Calculated properties

Task: estimate the optB88-vdW+SOC result for B2 VRu.
Answer: electronic density of states near the Fermi level (within about 0.4 eV) 1.650 states/eV per atom

Q: What does r2SCAN meta-GGA give for bismuth substituting for tellurium (next to 2 V and 1 Zr) in a sheet of ZrV$_{2}$Te$_{6}$ (1/18 substitution)?
A: The electronic density of states near the Fermi level (within about 0.4 eV) is 0.445 states/eV per atom, the spin polarization around the Fermi energy is 44.06 % and the maximum site-projected spin moment is 1.986 μB.